Relaxed structures from a DFT study of these cases:
- a Si dangling bond (backed by three C) with added S near the interface of SiO2 on the polar faces of 4H-SiC
- a Si dangling bond (backed by three C) near the interface of SiO2 on the polar faces of 4H-SiC

They can include metastable forms and reference structures, such as a clean host or a free molecule. Learned potentials proposed many of the starting structures, and made any amorphous part.

A periodic cell (C91H7O63SSi120, charge +3), relaxed in r2SCAN:
282
Lattice="11.0972 0 0 -0.4268 11.089 0 -0.8096 0.6209 25.9901" pbc="T T T"
C 4.046 4.634 0.489
C 4.922 1.632 0.633
C 3.163 7.625 0.61
C 10.843 0.11 0.745
C 7.955 1.042 0.711
C 1.875 2.384 0.743
C 0.95 5.287 0.691
C 6.156 6.859 0.687
C 8.271 9.028 0.689
C 2.31 10.562 0.74
C 9.999 3.044 0.766
C 7.017 3.884 0.765
C 9.186 6.051 0.773
C 0.18 8.29 0.786
C 5.295 9.814 0.766
Si 3.614 2.903 1.219
Si 2.748 5.866 1.16
Si 6.572 2.174 1.339
Si 5.72 5.133 1.283
Si 7.835 7.34 1.346
Si 4.866 8.088 1.32
Si 1.892 8.828 1.329
Si 7.016 10.325 1.257
Si 4.02 11.047 1.346
Si 1.447 0.662 1.363
Si 0.582 3.57 1.376
Si 8.72 4.307 1.379
Si -0.235 6.608 1.435
Si 9.969 9.508 1.367
Si 9.622 1.363 1.486
C 2.736 5.84 3.117
C 1.457 0.668 3.246
C 6.587 2.146 3.226
C 3.609 2.896 3.153
C 5.718 5.107 3.186
C 7.87 7.313 3.224
C 4.87 8.067 3.206
C 1.896 8.804 3.219
C 9.991 9.52 3.25
C 7.025 10.309 3.183
C 4.027 11.032 3.229
C 9.591 1.388 3.322
C 0.604 3.607 3.252
C 8.724 4.354 3.252
C -0.234 6.568 3.277
Si 3.171 1.177 3.846
Si 5.295 3.386 3.837
Si 2.325 4.124 3.816
Si 4.437 6.339 3.82
Si 1.487 7.077 3.848
Si 6.577 8.572 3.834
Si 6.156 0.43 3.861
Si 0.198 1.894 3.916
Si 8.285 2.632 3.889
Si 10.429 4.841 3.89
Si 7.423 5.591 3.854
Si 9.567 7.811 3.89
Si 3.596 9.308 3.856
Si 0.609 10.03 3.871
Si 8.713 10.756 3.896
C 3.172 1.167 5.748
C 5.302 3.377 5.74
C 2.324 4.121 5.73
C 7.432 5.592 5.749
C 4.445 6.335 5.726
C 1.476 7.07 5.744
C 6.581 8.561 5.734
C 3.598 9.299 5.746
C 6.159 0.419 5.757
C 0.189 1.895 5.792
C 8.286 2.633 5.772
C 10.427 4.847 5.771
C 9.572 7.807 5.769
C 0.61 10.027 5.764
C 8.712 10.762 5.778
Si 1.472 0.661 6.399
Si 9.571 1.402 6.4
Si 6.578 2.141 6.39
Si 3.599 2.886 6.377
Si 0.621 3.621 6.391
Si 8.717 4.356 6.384
Si 5.725 5.1 6.372
Si 2.751 5.838 6.375
Si -0.234 6.574 6.382
Si 7.858 7.32 6.372
Si 4.873 8.061 6.368
Si 1.9 8.795 6.379
Si 9.999 9.535 6.393
Si 7.006 10.277 6.396
Si 4.024 11.02 6.386
C 1.466 0.664 8.289
C 9.565 1.413 8.283
C 6.574 2.14 8.284
C 3.597 2.881 8.271
C 0.615 3.623 8.279
C 8.717 4.356 8.267
C 5.724 5.1 8.268
C 2.746 5.842 8.268
C -0.241 6.581 8.268
C 7.851 7.325 8.255
C 4.869 8.062 8.262
C 1.898 8.796 8.264
C 9.992 9.547 8.272
C 7.001 10.28 8.285
C 4.017 11.015 8.281
Si 7.864 0.915 8.924
Si 4.867 1.645 8.925
Si 1.897 2.392 8.916
Si 10.006 3.131 8.912
Si 7.012 3.864 8.896
Si 4.014 4.602 8.906
Si 1.047 5.343 8.903
Si 9.133 6.087 8.867
Si 6.145 6.833 8.892
Si 3.171 7.564 8.916
Si 0.189 8.32 8.876
Si 8.284 9.046 8.902
Si 5.295 9.781 8.919
Si 2.316 10.512 8.922
Si -0.677 11.274 8.909
C 9.12 6.088 10.748
C 0.18 8.338 10.746
C 7.868 0.919 10.831
C 4.863 1.635 10.836
C 1.899 2.394 10.812
C 10.009 3.137 10.829
C 7.016 3.86 10.795
C 4.008 4.598 10.805
C 1.043 5.348 10.802
C 6.136 6.832 10.783
C 3.169 7.566 10.832
C 8.28 9.046 10.796
C 5.293 9.78 10.82
C 2.306 10.505 10.825
C -0.686 11.291 10.799
Si -0.262 6.612 11.289
Si 1.456 0.67 11.418
Si 6.571 2.138 11.435
Si 8.723 4.373 11.385
Si 5.72 5.097 11.368
Si 7.842 7.314 11.387
Si 9.995 9.561 11.387
Si 6.999 10.277 11.441
Si 9.57 1.423 11.472
Si 3.595 2.879 11.473
Si 0.631 3.62 11.453
Si 2.747 5.843 11.457
Si 4.876 8.066 11.471
Si 1.867 8.779 11.456
Si 4.004 10.988 11.476
C -0.281 6.666 13.104
C 5.735 5.073 13.218
C 1.457 0.671 13.272
C 6.566 2.144 13.334
C 8.886 4.417 13.3
C 7.845 7.303 13.29
C 9.991 9.582 13.25
C 7 10.287 13.324
C 3.615 2.868 13.4
C 0.669 3.616 13.383
C 2.769 5.841 13.391
C 4.89 8.062 13.409
C 1.84 8.753 13.397
C 3.996 10.959 13.388
C 9.578 1.446 13.468
Si -0.493 4.991 13.839
Si 7.414 5.566 13.787
Si 9.56 7.855 13.805
Si 8.24 2.683 13.896
Si 4.528 6.317 13.943
Si 1.35 6.987 13.913
Si 0.583 10.048 13.924
Si 8.706 10.768 13.946
Si 6.129 0.401 13.964
Si 3.156 1.124 13.959
Si 0.238 1.885 14.024
Si 5.322 3.396 13.966
Si 2.365 4.12 14.041
Si 6.613 8.563 13.988
Si 3.54 9.218 14.065
C 8.179 4.26 14.873
O 9.471 8.003 15.423
O 4.903 6.179 15.537
O 6.049 0.448 15.568
O 2.963 1.008 15.584
O 5.415 3.612 15.588
O 6.944 8.593 15.609
O 0.626 10.235 15.559
O 8.696 10.55 15.571
O 0.455 1.692 15.673
O 2.389 4.212 15.67
H 8.882 4.51 15.668
S 0.223 5.944 15.675
O 3.357 9.006 15.68
Si 8.443 9.043 16.148
Si 1.544 0.553 16.251
Si 5.225 4.924 16.542
O 2.498 6.748 16.872
Si 6.245 0.726 17.145
Si 2.451 5.115 17.056
Si 3.101 8.244 17.113
H 10.47 1.752 17.191
O 7.48 1.761 17.274
O 3.958 4.721 17.515
O 6.382 5.234 17.615
O 8.775 8.963 17.694
O 4.915 1.42 17.758
O 4.546 8.157 17.807
O 6.117 10.366 17.819
O 1.265 11.488 17.838
O 10.019 1.451 17.989
O 2.067 9.048 18.061
O 1.545 4.587 18.287
Si 8.621 2.143 18.365
O 8.803 3.767 18.408
O 9.007 6.476 18.633
Si 5.613 9.044 18.63
Si 8.424 7.964 18.921
Si 1.495 10.291 18.946
O 6.809 8.029 19.01
Si 4.601 2.207 19.149
O 3.047 2.624 19.247
Si 5.966 5.013 19.224
O 5.565 3.458 19.381
Si 8.781 5.057 19.403
Si 1.93 3.714 19.624
O 0.075 10.012 19.645
H 4.943 5.928 19.712
O 8.124 1.5 19.767
O 4.921 9.565 19.976
O 7.323 5.189 20.089
O 0.592 2.977 20.168
O 2.541 10.62 20.155
O 4.976 1.163 20.315
O 9.071 8.559 20.261
O 9.88 4.848 20.56
Si 4.087 10.75 20.665
O 2.455 4.682 20.847
Si 10.086 9.694 20.797
Si -0.469 3.584 21.245
Si 8.667 1.182 21.253
O 9.224 10.98 21.266
O 9.561 2.469 21.699
O 1.056 6.72 21.735
Si 1.659 5.264 22.137
O -0.243 9.05 22.078
O 7.364 0.951 22.217
O 4.535 10.648 22.223
O 0.427 4.224 22.465
Si 0.192 7.655 22.729
Si 5.63 11.524 23.047
O 9.961 6.801 23.176
O 2.526 5.525 23.491
O 5.221 1.56 23.831
O 1.127 7.922 24.04
O 8.812 4.464 24.093
O 4.111 3.703 24.218
O 9.743 2.025 24.302
O 5.086 5.985 24.309
O 3.936 8.181 24.26
O 6.692 8.231 24.282
O 2.394 10.121 24.327
O 8.716 10.357 24.326
O 6.162 10.653 24.301
O -0.004 11.238 24.318
O 2.61 1.595 24.358
Si 9.579 5.877 24.422
Si 3.674 5.181 24.573
Si 4.071 2.203 24.723
Si 2.435 8.561 24.735
Si 5.319 7.511 24.796
Si 7.314 9.669 24.812
Si 1.497 11.322 24.876
Si 9.628 11.618 24.858
Si 8.783 3.117 25.02
O 7.426 2.136 25.323
O -0.117 5.705 25.284
O 8.564 6.77 25.354
H 0.982 3.019 25.637
H 6.238 4.488 25.659
H -0.651 8.859 25.681
H 4.458 10.444 25.663

A periodic cell (C91H7O63SSi120, charge +4, net moment 1 μB), relaxed in r2SCAN:
282
Lattice="11.0972 0 0 -0.4268 11.089 0 -0.8096 0.6209 25.9901" pbc="T T T"
C 4.05 4.633 0.5
C 4.925 1.632 0.64
C 3.169 7.626 0.618
C 7.955 1.038 0.723
C 0.95 5.282 0.698
C 6.164 6.858 0.696
C 8.28 9.026 0.698
C 2.314 10.563 0.747
C 10.848 0.11 0.752
C 1.879 2.384 0.752
C 10.002 3.041 0.771
C 7.02 3.883 0.772
C 9.193 6.043 0.778
C 0.186 8.29 0.794
C 5.3 9.814 0.775
Si 3.618 2.899 1.227
Si 2.755 5.869 1.169
Si 6.58 2.171 1.344
Si 5.729 5.131 1.293
Si 4.875 8.089 1.328
Si 1.899 8.829 1.336
Si 7.023 10.323 1.264
Si 1.452 0.661 1.369
Si 0.584 3.564 1.382
Si 8.724 4.3 1.385
Si -0.226 6.615 1.447
Si 7.844 7.342 1.357
Si 9.977 9.508 1.375
Si 4.026 11.045 1.353
Si 9.624 1.358 1.489
C 2.739 5.843 3.124
C 6.589 2.149 3.235
C 3.612 2.899 3.161
C 5.721 5.11 3.196
C 7.876 7.314 3.234
C 4.874 8.069 3.215
C 1.9 8.806 3.228
C 7.03 10.31 3.191
C 4.03 11.035 3.237
C 1.461 0.67 3.255
C 9.594 1.389 3.328
C 0.607 3.61 3.26
C 8.728 4.356 3.26
C -0.231 6.571 3.287
C 9.996 9.522 3.259
Si 3.177 1.179 3.846
Si 5.301 3.386 3.837
Si 2.331 4.124 3.814
Si 4.443 6.34 3.821
Si 1.493 7.079 3.849
Si 6.585 8.573 3.835
Si 6.163 0.43 3.858
Si 0.202 1.895 3.915
Si 8.29 2.631 3.888
Si 10.434 4.841 3.89
Si 7.429 5.591 3.854
Si 9.574 7.812 3.892
Si 3.602 9.309 3.857
Si 0.614 10.031 3.873
Si 8.719 10.755 3.896
C 5.305 3.381 5.747
C 2.328 4.126 5.737
C 4.447 6.34 5.733
C 6.586 8.564 5.743
C 6.163 0.422 5.76
C 3.175 1.173 5.756
C 0.191 1.9 5.799
C 8.289 2.636 5.778
C 10.431 4.852 5.779
C 7.434 5.596 5.756
C 1.48 7.074 5.752
C 9.576 7.81 5.778
C 3.601 9.303 5.756
C 0.614 10.031 5.773
C 8.718 10.763 5.785
Si 1.474 0.669 6.391
Si 9.572 1.404 6.389
Si 6.578 2.144 6.379
Si 3.602 2.893 6.371
Si 0.624 3.628 6.381
Si 8.717 4.363 6.377
Si 5.723 5.106 6.363
Si 2.752 5.845 6.37
Si -0.231 6.58 6.374
Si 7.86 7.325 6.367
Si 4.876 8.067 6.362
Si 1.901 8.801 6.377
Si 10.004 9.539 6.39
Si 7.008 10.281 6.388
Si 4.028 11.027 6.377
C 1.469 0.671 8.293
C 9.569 1.409 8.285
C 6.576 2.141 8.283
C 3.601 2.889 8.28
C 0.621 3.63 8.286
C 8.72 4.363 8.277
C 5.723 5.107 8.27
C 2.749 5.847 8.279
C -0.233 6.585 8.275
C 7.86 7.329 8.264
C 4.876 8.068 8.267
C 1.9 8.801 8.278
C 10.001 9.545 8.286
C 7.007 10.284 8.29
C 4.024 11.023 8.284
Si 7.864 0.919 8.912
Si 4.87 1.654 8.917
Si 1.902 2.397 8.901
Si 10.009 3.127 8.883
Si 7 3.867 8.869
Si 4.016 4.61 8.901
Si 1.049 5.353 8.894
Si 9.145 6.1 8.857
Si 6.15 6.838 8.88
Si 3.179 7.571 8.905
Si 0.192 8.317 8.882
Si 8.288 9.053 8.894
Si 5.3 9.789 8.908
Si 2.323 10.525 8.905
Si -0.673 11.275 8.901
C 7.868 0.925 10.836
C 4.863 1.651 10.848
C 1.907 2.398 10.82
C 10.01 3.129 10.812
C 6.997 3.861 10.774
C 4.01 4.611 10.821
C 1.048 5.353 10.826
C 9.143 6.096 10.763
C 6.147 6.837 10.787
C 3.181 7.574 10.832
C 0.19 8.324 10.787
C 8.288 9.052 10.802
C 5.3 9.791 10.823
C 2.315 10.525 10.81
C -0.679 11.286 10.809
Si 8.7 4.363 11.279
Si -0.243 6.607 11.33
Si 1.463 0.672 11.409
Si 6.572 2.143 11.43
Si 0.632 3.611 11.394
Si 5.725 5.107 11.362
Si 7.851 7.323 11.371
Si 1.894 8.808 11.424
Si 10 9.557 11.392
Si 7.006 10.281 11.437
Si 9.572 1.412 11.457
Si 3.599 2.895 11.478
Si 2.759 5.859 11.455
Si 4.889 8.076 11.454
Si 4.011 11.002 11.461
C 8.821 4.377 13.195
C 5.746 5.084 13.233
C 1.464 0.682 13.271
C -0.239 6.618 13.28
C 7.868 7.302 13.282
C 1.879 8.807 13.332
C 10.009 9.558 13.27
C 7.011 10.287 13.333
C 6.565 2.155 13.354
C 3.598 2.902 13.436
C 0.654 3.602 13.405
C 2.776 5.868 13.418
C 4.908 8.074 13.406
C 4.006 10.987 13.386
C 9.581 1.431 13.474
Si -0.584 4.879 13.546
Si 7.431 5.572 13.765
Si 9.56 7.842 13.828
Si 8.249 2.671 13.886
Si 4.544 6.335 13.939
Si 1.451 7.107 13.926
Si 0.607 10.061 13.91
Si 6.139 0.405 13.967
Si 3.158 1.141 13.968
Si 0.231 1.856 14.029
Si 5.322 3.411 13.976
Si 2.335 4.157 14.044
Si 6.631 8.564 13.983
Si 3.567 9.251 14.022
Si 8.717 10.747 13.957
C 8.282 4.29 14.836
O 9.507 7.896 15.463
O 0.654 10.244 15.548
O 6.049 0.421 15.572
O 2.965 1.032 15.596
O 5.429 3.65 15.602
H 9.046 4.553 15.58
O 4.862 6.212 15.551
O 6.982 8.546 15.605
O 8.738 10.484 15.58
O 0.451 1.692 15.677
O 2.127 4.308 15.678
O 3.363 9.005 15.655
S 0.795 7.076 16.063
Si 8.472 8.986 16.167
Si 1.546 0.56 16.255
Si 5.241 4.966 16.541
O 2.374 6.756 16.834
Si 6.243 0.693 17.149
Si 2.42 5.008 17.096
Si 3.137 8.35 17.112
H 10.453 1.743 17.189
O 7.481 1.721 17.28
O 3.935 4.754 17.48
O 6.36 5.278 17.64
O 8.782 8.914 17.712
O 4.907 1.383 17.755
O 4.544 8.089 17.801
O 6.093 10.317 17.806
O 1.26 11.488 17.842
O 10.019 1.436 17.993
O 2.092 9.07 18.077
O 1.511 4.593 18.334
Si 8.615 2.115 18.38
O 8.781 3.743 18.41
O 8.999 6.444 18.649
Si 5.606 9.012 18.647
Si 8.42 7.93 18.952
O 6.8 8.003 19.031
Si 1.474 10.313 18.974
Si 4.599 2.184 19.141
O 3.047 2.639 19.206
O 5.563 3.441 19.33
Si 5.971 4.998 19.253
Si 8.783 5.021 19.422
O 0.053 9.984 19.632
Si 1.925 3.687 19.677
H 4.931 5.89 19.748
O 8.118 1.47 19.774
O 4.853 9.541 19.948
O 7.326 5.158 20.113
O 0.596 2.935 20.196
O 2.514 10.635 20.178
O 4.959 1.151 20.313
O 9.064 8.532 20.282
O 9.898 4.813 20.557
Si 4.07 10.741 20.683
Si 10.081 9.671 20.816
O 2.459 4.66 20.872
Si 8.657 1.157 21.269
Si -0.469 3.554 21.276
O 9.221 10.96 21.266
O 9.55 2.447 21.702
O 1.056 6.695 21.743
O -0.224 9.033 22.073
O 7.351 0.93 22.216
Si 1.66 5.249 22.172
O 4.547 10.624 22.22
O 0.431 4.2 22.481
Si 0.203 7.64 22.746
Si 5.627 11.509 23.069
O 9.966 6.792 23.18
O 2.528 5.512 23.511
O 5.204 1.547 23.822
O 1.145 7.914 24.042
O 8.818 4.458 24.092
O 4.124 3.7 24.223
O 9.744 2.024 24.304
O 5.086 5.987 24.313
O 3.946 8.188 24.267
O 6.7 8.228 24.286
O 2.392 10.122 24.326
O 8.716 10.361 24.328
O 6.162 10.643 24.314
O -0.003 11.237 24.322
O 2.608 1.597 24.363
Si 9.576 5.87 24.43
Si 3.684 5.175 24.595
Si 4.07 2.201 24.736
Si 2.446 8.565 24.747
Si 5.326 7.512 24.808
Si 7.322 9.664 24.826
Si 1.497 11.324 24.886
Si 9.63 11.62 24.87
Si 8.78 3.111 25.029
O 7.423 2.137 25.325
O -0.119 5.719 25.293
O 8.566 6.767 25.363
H 0.986 3.018 25.646
H 6.242 4.489 25.667
H -0.647 8.86 25.689
H 4.459 10.444 25.672

A periodic cell (C91H7O63SSi120, charge +4, net moment 1 μB), relaxed in r2SCAN:
282
Lattice="11.0972 0 0 -0.4268 11.089 0 -0.8096 0.6209 25.9901" pbc="T T T"
C 4.051 4.635 0.492
C 4.925 1.634 0.63
C 3.171 7.629 0.606
C 10.85 0.112 0.74
C 7.96 1.042 0.704
C 1.881 2.385 0.74
C 0.947 5.28 0.679
C 6.167 6.86 0.684
C 8.282 9.029 0.685
C 2.316 10.566 0.735
C 10.003 3.041 0.757
C 7.02 3.884 0.758
C 9.2 6.042 0.758
C 0.19 8.294 0.78
C 5.3 9.817 0.763
Si 3.619 2.903 1.22
Si 2.758 5.875 1.16
Si 6.576 2.174 1.333
Si 5.728 5.135 1.283
Si 7.842 7.351 1.348
Si 4.874 8.093 1.318
Si 1.902 8.835 1.327
Si 7.021 10.327 1.25
Si 4.025 11.049 1.345
Si 1.453 0.663 1.361
Si 0.584 3.564 1.373
Si 8.725 4.3 1.372
Si -0.223 6.625 1.439
Si 9.978 9.513 1.365
Si 9.627 1.36 1.479
C 2.741 5.845 3.111
C 1.465 0.671 3.245
C 6.592 2.149 3.22
C 3.615 2.899 3.151
C 0.612 3.611 3.247
C 8.731 4.358 3.243
C 5.723 5.111 3.183
C 7.88 7.316 3.22
C 4.876 8.072 3.203
C 1.903 8.809 3.218
C 10.001 9.524 3.246
C 7.033 10.312 3.175
C 4.031 11.036 3.227
C 9.598 1.389 3.316
C -0.226 6.573 3.273
Si 3.179 1.182 3.847
Si 5.301 3.389 3.832
Si 2.334 4.128 3.811
Si 7.43 5.594 3.846
Si 4.443 6.345 3.815
Si 1.498 7.084 3.846
Si 6.583 8.578 3.828
Si 6.162 0.431 3.852
Si 0.204 1.897 3.912
Si 8.291 2.634 3.879
Si 10.436 4.844 3.881
Si 9.575 7.817 3.887
Si 3.602 9.313 3.857
Si 0.616 10.034 3.872
Si 8.72 10.756 3.889
C 6.166 0.418 5.746
C 5.309 3.381 5.734
C 2.338 4.128 5.726
C 7.437 5.597 5.737
C 4.448 6.344 5.72
C 1.489 7.076 5.74
C 6.587 8.566 5.727
C 3.18 1.175 5.752
C 0.197 1.9 5.788
C 8.293 2.634 5.761
C 10.438 4.853 5.761
C 9.582 7.81 5.765
C 3.604 9.305 5.752
C 0.62 10.033 5.768
C 8.721 10.757 5.771
Si 1.481 0.669 6.401
Si 9.577 1.398 6.384
Si 6.584 2.137 6.374
Si 3.61 2.892 6.384
Si 0.636 3.63 6.38
Si 8.725 4.361 6.37
Si 5.726 5.109 6.357
Si 2.76 5.843 6.38
Si -0.217 6.579 6.371
Si 7.863 7.327 6.36
Si 4.881 8.066 6.368
Si 1.906 8.8 6.388
Si 10.011 9.535 6.397
Si 7.014 10.279 6.392
Si 4.034 11.026 6.387
C 8.724 4.364 8.249
C 5.718 5.117 8.243
C -0.217 6.588 8.249
C 7.855 7.338 8.236
C 1.474 0.676 8.293
C 9.57 1.399 8.259
C 6.576 2.133 8.258
C 3.607 2.894 8.286
C 0.638 3.636 8.263
C 2.753 5.849 8.281
C 4.879 8.069 8.265
C 1.902 8.802 8.28
C 10.006 9.543 8.282
C 7.008 10.286 8.284
C 4.027 11.026 8.286
Si 6.988 3.86 8.844
Si 9.161 6.118 8.832
Si 7.871 0.921 8.924
Si 4.881 1.654 8.943
Si 1.907 2.403 8.933
Si 10.035 3.111 8.862
Si 4.028 4.614 8.928
Si 1.052 5.351 8.922
Si 6.159 6.833 8.892
Si 3.185 7.568 8.926
Si 0.197 8.306 8.909
Si 8.294 9.05 8.907
Si 5.306 9.786 8.925
Si 2.328 10.523 8.925
Si -0.665 11.271 8.915
C 10.046 3.101 10.727
C 6.974 3.857 10.696
C 9.154 6.13 10.682
C 7.87 0.932 10.834
C 1.9 2.418 10.837
C 4.025 4.622 10.842
C 1.044 5.353 10.837
C 6.154 6.837 10.786
C 3.182 7.574 10.838
C 0.185 8.305 10.801
C 8.287 9.054 10.799
C 5.302 9.791 10.826
C 2.317 10.526 10.817
C -0.677 11.287 10.805
C 4.875 1.658 10.866
Si 8.713 4.372 11.121
Si 1.458 0.689 11.428
Si 5.757 5.106 11.41
Si -0.27 6.576 11.412
Si 7.863 7.313 11.396
Si 1.881 8.805 11.449
Si 9.998 9.56 11.411
Si 9.573 1.438 11.481
Si 6.593 2.178 11.474
Si 3.594 2.908 11.512
Si 0.593 3.634 11.483
Si 2.748 5.859 11.489
Si 4.891 8.073 11.477
Si 7.008 10.292 11.456
Si 4.012 11.012 11.488
C 8.743 4.337 12.845
C 1.468 0.685 13.279
C 5.81 5.086 13.287
C -0.301 6.547 13.324
C 7.884 7.274 13.284
C 1.866 8.789 13.344
C 10.006 9.57 13.276
C 7.014 10.286 13.338
C 6.611 2.188 13.407
C 0.563 3.634 13.433
C 2.769 5.864 13.431
C 4.912 8.066 13.411
C 4.014 10.99 13.398
C 9.577 1.459 13.453
C 3.586 2.916 13.456
Si 7.627 5.447 13.824
Si 9.563 7.835 13.839
Si 8.343 2.888 13.918
Si 10.183 4.799 13.892
Si 1.391 7.07 13.937
Si 0.601 10.064 13.918
Si 6.16 0.436 13.986
Si 3.157 1.152 13.98
Si 0.217 1.883 14.03
Si 5.335 3.425 14.001
Si 4.562 6.318 13.958
Si 6.652 8.539 13.982
Si 3.563 9.243 14.031
Si 8.715 10.787 13.96
Si 2.26 4.16 14.053
C 8.701 4.423 15.175
O 9.519 7.938 15.475
O 6.037 0.417 15.591
O 2.959 1.038 15.606
O 5.457 3.663 15.631
O 4.836 6.22 15.579
O 6.985 8.557 15.607
O 0.657 10.244 15.554
O 8.728 10.514 15.584
O 0.436 1.685 15.681
O 2.104 4.319 15.694
O 3.365 9.011 15.664
S 0.781 7.09 16.087
Si 8.472 9.011 16.166
Si 1.535 0.568 16.254
H 8.679 4.467 16.261
Si 5.233 4.977 16.561
O 2.373 6.765 16.854
Si 2.409 5.021 17.102
Si 3.131 8.349 17.114
Si 6.23 0.709 17.161
H 10.413 1.748 17.153
O 7.46 1.742 17.304
O 3.922 4.744 17.492
O 6.335 5.3 17.68
O 8.763 8.935 17.719
O 4.894 1.402 17.771
O 4.538 8.098 17.81
O 6.078 10.338 17.831
O 1.252 11.498 17.845
O 10.012 1.476 17.988
O 2.096 9.08 18.087
Si 8.603 2.127 18.391
O 1.506 4.612 18.352
O 8.747 3.75 18.49
O 8.975 6.459 18.683
Si 5.592 9.025 18.653
Si 8.403 7.953 18.957
Si 1.47 10.324 18.968
O 6.785 8.024 19.055
Si 4.583 2.199 19.154
O 3.026 2.635 19.228
Si 5.938 5.02 19.283
O 5.536 3.46 19.372
Si 8.746 5.048 19.467
O 0.048 9.994 19.63
Si 1.909 3.695 19.678
O 8.121 1.448 19.78
H 4.892 5.907 19.778
O 4.833 9.545 19.959
O 0.57 2.964 20.205
O 7.287 5.192 20.156
O 2.496 10.65 20.188
O 4.948 1.162 20.328
O 9.05 8.559 20.291
O 9.864 4.85 20.607
Si 4.053 10.751 20.681
Si 10.079 9.688 20.81
O 2.454 4.652 20.889
Si 8.659 1.163 21.271
Si -0.493 3.578 21.285
O 9.239 10.979 21.296
O 9.529 2.467 21.714
O 1.06 6.702 21.741
O -0.221 9.046 22.07
O 7.355 0.929 22.227
Si 1.65 5.25 22.172
O 4.531 10.631 22.225
O 0.414 4.215 22.499
Si 0.203 7.652 22.729
Si 5.622 11.508 23.056
O 9.963 6.806 23.17
O 2.516 5.519 23.519
O 5.213 1.546 23.831
O 1.138 7.922 24.038
O 8.813 4.463 24.084
O 4.125 3.704 24.216
O 9.75 2.026 24.299
O 5.088 5.987 24.307
O 3.947 8.188 24.257
O 6.709 8.222 24.28
O 2.401 10.126 24.321
O 8.717 10.361 24.32
O 6.154 10.637 24.307
O 0 11.233 24.313
O 2.606 1.602 24.355
Si 9.577 5.873 24.405
Si 3.682 5.177 24.582
Si 4.069 2.203 24.722
Si 2.446 8.567 24.73
Si 5.328 7.512 24.792
Si 7.321 9.666 24.809
Si 1.5 11.326 24.871
Si 9.633 11.618 24.854
Si 8.784 3.112 25.014
O 7.427 2.135 25.314
O -0.124 5.731 25.284
O 8.576 6.771 25.355
H 0.989 3.019 25.634
H 6.241 4.49 25.653
H -0.641 8.863 25.675
H 4.459 10.447 25.66
